Calculated properties

We ran r²SCANh on triclinic InGaSc₂Al₄O₁₂ in P-1, no. 2 (remark: doubtful: it includes the strain energy of another functional's geometry) and found that its mixing energy relative to InScAl₂O₆ and GaScAl₂O₆ in the P21/c structure is 12.02 meV atom⁻¹.